With DFT-HSE06, we obtain for an isolated sheet of Ga$_{2}$TeSe (remark: doubtful) an electron affinity (EA) of 3.48 eV.
Experimentally, BN (cubic, F-43m) has an electron affinity of -0.3 eV. With revPBE, we obtain for the (10$\bar{1}$0) w-boron nitride surface (11.1 Å film) an electron affinity (EA) of 2.56 eV.
Experiment gives the (110) surface of InP (F-43m) an electron affinity of 4.38 eV (single crystal, (110) face, photoelectric threshold minus gap). With optB86b-vdW, we obtain for the (1 1 0) ZB indium phosphide surface (12.6 Å film) an electron affinity (EA) of 4.38 eV.
Calculations on the (11-20) surface of Mg2Zn3S5 (space group R3m) (7.7 Å film) with DFT-r2SCAN yield an electron affinity (EA) of 3.04 eV.
Calculations on the (001) surface of TiMoN2O2 (space group C2/m) (18.9 Å film) with DFT-r2SCAN yield an electron affinity (EA) of 5.02 eV.
Calculations on the (1 0 0) lithium orthoantimonate surface (space group I4/mmm, no. 139) (6.2 Å film) with DFT-PBEsol yield an electron affinity (EA) of 4.16 eV.
Calculations on the (1 0 0) NbTaO$_{5}$ surface (space group Pmn2$_{1}$, no. 31) (5.8 Å film) with PBE+rVV10L yield an electron affinity (EA) of 3.93 eV.
Calculations on the (0 0 1) NbTaSc$_{2}$O$_{8}$ surface (space group Immm, no. 71) (10.3 Å film) with DFT-PBEsol yield an electron affinity (EA) of 5.01 eV.
With WC, we obtain for the (010) surface of AgGaAsBr (space group Cc) (8.3 Å film) an electron affinity (EA) of 3.69 eV.
With DFT (LDA), we obtain for the (1 0 0) In$_{3}$PAs$_{2}$ surface (space group C2, no. 5) (6.3 Å film) an electron affinity (EA) of 4.86 eV.
Calculations on an isolated sheet of Sn$_{2}$GeSe$_{6}$ (space group P$\bar{3}$1m, no. 162) (2 layers) with PBEsol+D3(BJ) yield an electron affinity (EA) of 5.42 eV.
With DFT (LDA), we obtain for the (11$\bar{2}$0) Si$_{2}$GeSn surface (space group R3m, no. 160) (6.2 Å film, hydrogen-capped) an electron affinity (EA) of 3.42 eV.